Relaxed structures from a DFT study of interstitial Na at the perfect basal screw dislocation in ZnO (P63mc)

They can include metastable forms and reference structures, such as a clean host or a free molecule. Learned potentials proposed many of the starting structures, and made any amorphous part.

The defect in the dipole's cell (NaO288Zn288), relaxed in r2SCAN:
577
Lattice="16.8602 -15.5683 1.6174 16.7856 15.5684 -1.618 0 0 12.941" pbc="T T T"
O 23.575 7.457 -0.702
Zn 10.497 8.058 -0.633
O 12.364 7.46 -0.46
Zn 21.727 8.12 -0.488
O 21.722 10.095 -0.474
Zn 12.365 10.67 -0.465
O 21.712 4.888 -0.393
Zn 12.37 5.486 -0.392
O 17.977 7.478 -0.395
Zn 16.108 8.097 -0.379
O 16.108 10.072 -0.383
Zn 17.971 10.707 -0.38
O 16.117 4.876 -0.303
Zn 17.98 5.503 -0.309
O 17.964 12.68 -0.302
Zn 16.094 13.29 -0.293
O 12.343 2.281 -0.182
O 23.35 2.125 -0.059
O 17.982 2.282 -0.143
Zn 16.109 2.906 -0.13
Zn 21.613 2.941 -0.086
O 16.125 -0.308 0.142
O 21.695 -0.367 0.235
Zn 12.383 0.321 0.198
Zn 17.984 0.321 0.161
O 3.93 2.292 0.205
Zn 30.113 2.897 0.172
O 17.975 -2.917 0.334
Zn 16.111 -2.279 0.311
O 26.305 2.231 0.345
O 12.385 -2.893 0.381
Zn 21.713 -2.325 0.449
O 10.537 -0.292 0.411
Zn 7.715 2.864 0.456
Zn 10.527 -2.255 0.576
Zn 23.539 0.287 0.584
O 7.715 4.843 0.589
Zn 26.377 5.491 0.585
O 10.525 -5.466 0.67
Zn 23.6 -4.934 0.706
O 23.57 -2.95 0.714
Zn 24.514 8.102 0.913
O 27.365 -5.532 0.974
Zn 6.795 -4.835 0.955
O 6.788 -2.859 1.005
O 24.544 4.855 1
Zn 9.554 5.457 1.017
O 9.551 7.437 0.984
Zn 27.368 -2.289 1.09
O 20.778 7.491 1.122
O 13.307 10.057 1.149
Zn 20.777 10.71 1.143
Zn 4.925 -2.258 1.221
O 27.344 -0.324 1.229
Zn 24.544 2.885 1.193
O 13.312 4.872 1.226
Zn 20.77 5.524 1.235
O 15.173 7.472 1.237
Zn 13.303 8.082 1.159
Zn 18.909 8.108 1.224
O 18.913 10.082 1.232
Zn 15.17 10.688 1.236
O 29.22 -2.924 1.252
Zn 6.78 0.361 1.289
O 9.489 2.253 1.255
O 18.908 4.891 1.317
Zn 15.176 5.498 1.313
O 15.162 12.662 1.324
Zn 18.905 13.301 1.316
O 4.935 -0.286 1.433
Zn 29.195 0.303 1.426
Zn 13.294 2.904 1.436
O 32.953 -0.307 1.484
Zn 1.175 0.319 1.493
O 15.161 2.285 1.487
O 20.669 2.259 1.491
Zn 18.838 2.923 1.518
O 15.187 -13.292 1.739
Zn 18.929 -12.659 1.748
O 13.33 -0.302 1.82
O 18.916 -0.323 1.774
Zn 15.19 0.319 1.761
O 29.16 2.265 1.787
Zn 4.877 2.91 1.825
O 18.936 -10.686 1.916
Zn 15.198 -10.073 1.915
O 15.181 -2.905 1.927
Zn 18.915 -2.292 1.947
Zn 20.776 0.314 1.854
O 13.331 -10.703 2.001
Zn 20.803 -10.075 2.006
O 15.187 -8.099 1.998
Zn 18.93 -7.484 2.009
O 18.927 -5.508 2.012
Zn 15.186 -4.878 2.007
Zn 13.317 -2.27 2
Zn 9.548 0.34 2.018
Zn 27.31 2.89 1.953
O 20.797 -8.1 2.114
Zn 13.324 -7.472 2.077
O 13.321 -5.5 2.094
Zn 20.794 -4.903 2.115
O 20.775 -2.928 2.065
O 24.605 -0.345 2.133
O 6.711 2.261 2.051
O 9.583 -8.102 2.247
O 9.569 -2.872 2.199
O 27.325 4.853 2.199
Zn 6.759 5.456 2.214
Zn 24.558 -7.515 2.314
O 24.565 -5.533 2.306
Zn 9.579 -4.844 2.285
Zn 24.562 -2.306 2.308
O 23.575 7.466 2.531
O 7.73 -5.488 2.569
Zn 26.419 -4.906 2.589
Zn 7.74 -2.231 2.629
O 10.513 4.85 2.632
Zn 23.579 5.49 2.609
Zn 10.497 8.069 2.596
O 26.402 -2.929 2.69
Zn 21.72 8.112 2.74
O 3.986 -2.883 2.835
O 21.721 4.874 2.838
Zn 12.368 5.488 2.843
O 12.363 7.462 2.776
O 17.976 7.485 2.843
O 21.72 10.087 2.759
Zn 12.365 10.672 2.766
Zn 30.156 -2.29 2.87
O 7.791 -0.261 2.867
Zn 26.371 0.317 2.86
O 23.519 2.219 2.868
Zn 10.488 2.889 2.876
O 16.106 4.881 2.936
Zn 17.968 5.514 2.936
Zn 16.105 8.098 2.855
O 16.11 10.072 2.851
Zn 17.976 10.701 2.851
O 17.972 12.675 2.931
Zn 16.104 13.29 2.938
O 30.153 -0.318 3.035
Zn 21.699 2.895 3.05
O 2.124 -0.296 3.107
Zn 3.987 0.341 3.058
Zn 32.015 0.311 3.105
O 12.345 2.28 3.053
O 17.924 2.276 3.13
Zn 16.068 2.912 3.123
O 17.993 -13.284 3.366
Zn 16.13 -12.665 3.354
O 16.125 -0.31 3.381
Zn 12.385 0.321 3.435
Zn 17.99 0.313 3.394
O 3.932 2.291 3.444
Zn 30.115 2.904 3.394
O 16.133 -10.694 3.531
Zn 17.999 -10.069 3.533
Zn 16.115 -2.281 3.542
O 21.752 -0.321 3.469
O 21.749 -10.686 3.621
Zn 12.395 -10.069 3.617
O 17.991 -8.096 3.627
Zn 16.125 -7.475 3.614
O 16.122 -5.501 3.624
Zn 17.989 -4.883 3.627
O 12.381 -2.901 3.617
O 17.98 -2.91 3.564
O 10.538 -0.289 3.646
O 26.321 2.241 3.571
O 12.381 -8.097 3.692
Zn 21.749 -7.498 3.728
O 21.75 -5.519 3.724
Zn 12.384 -4.872 3.709
Zn 21.735 -2.292 3.662
Zn 23.589 0.358 3.689
Zn 7.716 2.865 3.696
Zn 10.527 -2.251 3.811
O 7.716 4.843 3.83
Zn 26.379 5.497 3.813
O 23.606 -8.131 3.928
Zn 10.521 -7.463 3.867
O 10.521 -5.489 3.899
Zn 23.611 -4.904 3.916
O 23.587 -2.927 3.902
Zn 24.518 8.122 4.137
O 27.364 -5.521 4.202
Zn 6.792 -4.84 4.183
O 6.787 -2.864 4.238
O 24.543 4.864 4.23
O 9.553 7.436 4.212
Zn 27.358 -2.289 4.305
Zn 9.556 5.456 4.251
Zn 24.557 2.895 4.362
Zn 20.772 5.511 4.447
O 20.777 7.484 4.353
Zn 13.303 8.084 4.392
O 13.311 10.059 4.379
Zn 20.775 10.718 4.371
O 29.214 -2.921 4.485
Zn 4.925 -2.258 4.455
O 27.366 -0.322 4.457
Zn 6.778 0.364 4.525
O 9.489 2.256 4.495
O 13.307 4.873 4.463
O 18.91 4.885 4.55
O 15.172 7.475 4.473
Zn 18.91 8.109 4.461
O 18.913 10.083 4.469
Zn 15.174 10.689 4.469
Zn 15.169 5.502 4.554
O 15.173 12.663 4.555
Zn 18.902 13.305 4.551
O 4.935 -0.286 4.669
O 32.963 -0.307 4.718
Zn 1.183 0.323 4.727
Zn 29.214 0.307 4.657
O 15.142 2.282 4.74
O 20.73 2.269 4.664
Zn 13.28 2.907 4.678
Zn 18.88 2.912 4.729
O 15.19 -13.29 4.972
Zn 18.933 -12.658 4.981
O 18.946 -0.314 5.008
Zn 15.193 0.315 4.998
O 29.174 2.27 5.016
O 18.939 -10.686 5.15
Zn 15.2 -10.068 5.147
O 13.33 -0.304 5.058
Zn 20.807 0.325 5.079
Zn 4.877 2.921 5.064
O 13.335 -10.698 5.231
Zn 20.805 -10.074 5.237
O 15.188 -8.095 5.232
Zn 18.932 -7.477 5.241
O 18.932 -5.501 5.244
Zn 15.188 -4.875 5.239
O 15.182 -2.902 5.161
Zn 13.317 -2.272 5.232
Zn 18.925 -2.286 5.17
Zn 27.332 2.911 5.157
O 20.796 -8.1 5.343
Zn 13.325 -7.468 5.306
O 13.322 -5.496 5.328
Zn 20.798 -4.889 5.329
O 20.789 -2.912 5.279
O 24.611 -0.304 5.318
Zn 9.547 0.344 5.254
O 6.708 2.264 5.289
O 9.571 -2.87 5.431
O 27.335 4.868 5.43
O 9.582 -8.097 5.483
Zn 24.562 -7.516 5.536
O 24.571 -5.534 5.521
Zn 9.584 -4.843 5.51
Zn 24.567 -2.271 5.468
Zn 6.763 5.473 5.451
O 7.732 -5.473 5.8
Zn 26.419 -4.892 5.815
Zn 23.566 5.54 5.808
O 23.572 7.507 5.757
Zn 10.5 8.062 5.822
O 26.394 -2.911 5.926
Zn 7.74 -2.23 5.861
O 10.512 4.857 5.872
O 23.502 2.21 5.961
O 12.365 7.463 6.013
Zn 21.713 8.138 5.962
O 21.718 10.109 5.99
Zn 12.374 10.672 5.996
O 3.983 -2.877 6.068
Zn 30.172 -2.288 6.09
O 7.79 -0.26 6.099
Zn 26.381 0.329 6.066
Zn 10.484 2.896 6.118
O 21.721 4.892 6.072
Zn 12.37 5.488 6.084
O 17.974 7.483 6.078
Zn 16.104 8.1 6.091
O 16.108 10.074 6.088
Zn 17.972 10.708 6.084
Zn 21.691 2.918 6.247
O 16.108 4.878 6.17
Zn 17.967 5.511 6.164
O 17.966 12.681 6.167
Zn 16.097 13.293 6.179
O 2.122 -0.292 6.346
O 30.165 -0.318 6.267
Zn 3.985 0.345 6.293
Zn 32.028 0.313 6.338
O 12.34 2.283 6.296
O 17.949 2.277 6.349
Zn 16.087 2.908 6.352
O 17.999 -13.28 6.6
Zn 16.138 -12.66 6.582
O 16.143 -0.306 6.616
Zn 18.012 0.314 6.624
Zn 30.142 2.914 6.614
O 21.768 -0.311 6.713
Zn 12.382 0.323 6.669
O 3.93 2.296 6.678
O 16.136 -10.69 6.764
Zn 12.406 -10.058 6.845
Zn 18.002 -10.067 6.766
Zn 16.126 -7.472 6.847
O 17.985 -2.904 6.788
Zn 16.117 -2.278 6.773
O 26.323 2.263 6.772
O 21.752 -10.672 6.859
O 12.385 -8.087 6.926
O 17.993 -8.093 6.859
O 16.125 -5.498 6.857
O 21.74 -5.526 6.944
Zn 12.39 -4.866 6.943
Zn 17.991 -4.88 6.857
O 12.383 -2.895 6.853
Zn 21.734 -2.285 6.878
O 10.536 -0.286 6.882
Zn 23.605 0.359 6.888
Zn 7.713 2.872 6.932
Zn 21.746 -7.507 6.955
Zn 10.528 -2.248 7.044
Zn 26.398 5.54 7.035
Zn 10.528 -7.446 7.09
O 10.524 -5.475 7.13
Zn 23.599 -4.937 7.115
O 23.582 -2.949 7.065
O 7.715 4.852 7.066
O 23.613 -8.109 7.166
O 27.371 -5.525 7.42
Zn 6.793 -4.828 7.415
Zn 24.545 2.976 7.401
O 24.55 4.947 7.424
O 9.546 7.458 7.446
Zn 24.523 8.148 7.366
O 6.786 -2.852 7.471
Zn 27.409 -2.271 7.508
Zn 9.551 5.473 7.486
Zn 20.747 5.567 7.65
O 20.769 7.528 7.579
Zn 13.305 8.085 7.63
O 13.305 10.061 7.618
Zn 20.773 10.722 7.609
O 29.241 -2.92 7.711
Zn 4.923 -2.255 7.689
O 27.374 -0.306 7.672
O 9.485 2.258 7.733
O 13.315 4.872 7.699
O 15.174 7.474 7.71
Zn 18.895 8.125 7.696
O 18.907 10.096 7.704
Zn 15.171 10.69 7.707
Zn 6.779 0.364 7.758
O 18.911 4.885 7.78
Zn 15.178 5.499 7.792
O 15.163 12.665 7.795
Zn 18.9 13.307 7.787
O 4.934 -0.282 7.903
Zn 29.23 0.31 7.886
O 20.741 2.267 7.871
Zn 13.295 2.906 7.914
O 32.953 -0.304 7.964
Zn 1.176 0.325 7.966
O 15.162 2.287 7.977
Zn 18.881 2.913 7.953
O 15.208 -13.289 8.202
Zn 18.931 -12.652 8.22
O 18.975 -0.307 8.247
Zn 15.191 0.32 8.224
O 29.213 2.271 8.235
O 13.331 -0.299 8.289
Zn 20.844 0.326 8.334
Zn 4.876 2.923 8.297
Zn 27.389 2.918 8.326
O 18.941 -10.678 8.386
Zn 15.206 -10.064 8.382
O 15.187 -2.901 8.393
Zn 18.912 -2.28 8.397
O 13.338 -10.69 8.463
Zn 20.806 -10.059 8.478
O 15.19 -8.092 8.466
Zn 13.327 -7.464 8.543
Zn 18.927 -7.484 8.477
O 18.925 -5.506 8.478
Zn 15.19 -4.874 8.473
O 20.777 -2.934 8.479
Zn 24.696 -2.465 8.535
Zn 13.321 -2.268 8.466
O 24.634 -0.381 8.507
Zn 9.546 0.344 8.491
O 6.706 2.264 8.522
O 20.802 -8.08 8.587
O 13.324 -5.492 8.564
Zn 20.792 -4.919 8.551
O 9.59 -8.061 8.715
Zn 9.588 -4.83 8.742
O 9.572 -2.859 8.665
O 27.325 4.874 8.658
Zn 6.76 5.484 8.684
Zn 24.557 -7.478 8.777
O 24.564 -5.475 8.764
O 7.734 -5.449 9.033
Zn 23.552 5.599 9.006
O 23.572 7.554 8.987
Zn 26.455 -4.932 9.051
O 26.46 -2.942 9.131
Zn 7.738 -2.23 9.099
O 23.54 2.524 9.06
O 10.511 4.864 9.103
Zn 10.501 8.055 9.066
O 12.366 7.461 9.248
Zn 21.7 8.143 9.207
O 21.714 10.115 9.228
Zn 12.37 10.676 9.238
O 3.982 -2.872 9.304
Zn 30.158 -2.287 9.341
O 7.789 -0.259 9.335
Zn 26.38 0.309 9.285
Zn 10.486 2.9 9.35
O 21.697 5.01 9.294
Zn 12.371 5.485 9.317
O 17.979 7.481 9.316
Zn 16.108 8.098 9.328
O 16.107 10.073 9.324
Zn 17.97 10.712 9.323
Zn 21.66 3.072 9.379
O 16.123 4.879 9.407
Zn 17.987 5.507 9.409
O 17.964 12.684 9.403
Zn 16.094 13.293 9.415
O 30.137 -0.315 9.52
Zn 3.985 0.344 9.528
O 12.341 2.284 9.527
O 2.121 -0.29 9.58
Zn 32.005 0.312 9.582
O 17.983 2.284 9.592
Zn 16.112 2.91 9.591
O 17.994 -13.277 9.837
Zn 16.128 -12.664 9.829
O 16.132 -0.31 9.842
Zn 17.989 0.318 9.836
Zn 12.382 0.324 9.904
O 3.929 2.296 9.912
Zn 30.11 2.901 9.882
O 16.131 -10.692 10.002
Zn 17.998 -10.07 10.004
O 17.991 -2.909 10.021
Zn 16.119 -2.281 10.009
O 21.785 -0.372 9.981
O 26.465 2.224 9.975
O 21.753 -10.671 10.092
Zn 12.411 -10.058 10.08
O 17.988 -8.095 10.095
Zn 16.121 -7.473 10.086
O 16.122 -5.498 10.094
Zn 17.989 -4.886 10.093
O 12.387 -2.888 10.087
Zn 21.611 -2.405 10.13
Zn 23.715 -0.744 10.147
O 10.537 -0.287 10.118
Zn 24.909 3.268 10.139
O 12.385 -8.088 10.162
Zn 21.753 -7.467 10.196
O 21.761 -5.468 10.189
Zn 12.397 -4.857 10.18
Zn 7.713 2.871 10.163
Zn 10.539 -7.415 10.32
O 23.624 -2.809 10.334
Zn 10.528 -2.251 10.283
O 7.714 4.851 10.294
Zn 26.477 5.618 10.289
O 23.611 -8.095 10.395
O 10.528 -5.451 10.365
Zn 23.622 -4.863 10.379
O 24.571 5.042 10.647
Zn 24.509 8.121 10.632
O 27.37 -5.532 10.673
Zn 6.794 -4.836 10.659
O 6.787 -2.857 10.71
Zn 9.549 5.47 10.722
O 9.542 7.455 10.686
Zn 27.361 -2.284 10.779
O 20.775 7.523 10.833
Zn 4.924 -2.259 10.926
O 27.307 -0.318 10.934
Na 23.068 1.448 10.925
O 13.315 4.87 10.933
Zn 20.772 5.561 10.949
O 15.173 7.473 10.944
Zn 13.304 8.084 10.865
Zn 18.903 8.124 10.934
O 13.304 10.06 10.854
O 18.908 10.095 10.94
Zn 15.169 10.689 10.943
Zn 20.776 10.717 10.853
O 29.214 -2.917 10.952
Zn 6.778 0.363 10.993
O 9.486 2.257 10.963
O 18.933 4.87 11.022
Zn 15.178 5.499 11.022
O 15.158 12.663 11.029
Zn 18.901 13.304 11.023
O 4.934 -0.285 11.137
Zn 29.173 0.302 11.135
O 20.855 2.255 11.093
Zn 13.297 2.903 11.145
O 32.951 -0.304 11.195
Zn 1.173 0.322 11.2
O 15.163 2.282 11.2
Zn 18.963 2.896 11.192
O 15.187 -13.288 11.446
Zn 18.93 -12.653 11.455
O 13.332 -0.299 11.524
O 18.9 -0.33 11.471
Zn 15.193 0.316 11.46
O 29.162 2.265 11.498
Zn 4.875 2.92 11.531
O 18.94 -10.679 11.622
Zn 15.196 -10.071 11.62
O 15.188 -2.902 11.629
Zn 20.731 0.266 11.568
O 13.327 -10.698 11.703
Zn 20.805 -10.059 11.707
O 15.185 -8.097 11.703
Zn 18.924 -7.487 11.712
O 18.92 -5.509 11.714
Zn 15.189 -4.875 11.712
Zn 13.322 -2.267 11.704
Zn 18.89 -2.306 11.657
Zn 9.546 0.343 11.725
Zn 27.317 2.886 11.708
O 20.802 -8.08 11.808
Zn 13.322 -7.468 11.784
O 13.322 -5.495 11.801
Zn 20.788 -4.932 11.826
O 20.763 -2.947 11.776
O 6.707 2.264 11.755
O 9.571 -2.869 11.903
O 24.551 -0.396 11.89
O 27.32 4.857 11.896
Zn 6.761 5.47 11.918
O 9.603 -8.015 11.953
Zn 24.553 -7.48 12.013
O 24.552 -5.48 11.997
Zn 9.583 -4.844 11.987
Zn 24.607 -2.392 12.118
O 7.73 -5.469 12.279
Zn 26.437 -4.93 12.298
Zn 7.74 -2.232 12.334
O 10.512 4.858 12.335
Zn 23.582 5.47 12.326
O 26.443 -2.95 12.398
O 3.983 -2.876 12.543
Zn 30.151 -2.29 12.576
O 7.789 -0.26 12.571
Zn 26.333 0.316 12.578
Zn 10.488 2.895 12.58
O 30.136 -0.318 12.742
O 2.121 -0.293 12.813
Zn 3.986 0.34 12.762
Zn 32.002 0.308 12.812
O 17.991 -13.28 13.071
Zn 16.126 -12.666 13.063
O 16.129 -10.693 13.237
Zn 17.997 -10.072 13.24
O 21.749 -10.673 13.324
Zn 12.405 -10.071 13.329
O 17.991 -8.097 13.333
Zn 16.122 -7.478 13.321
O 16.119 -5.504 13.331
Zn 17.986 -4.892 13.337
O 12.382 -8.098 13.4
Zn 21.744 -7.506 13.438
O 21.739 -5.525 13.438
Zn 12.392 -4.863 13.417
O 23.612 -8.112 13.628
Zn 10.535 -7.432 13.596
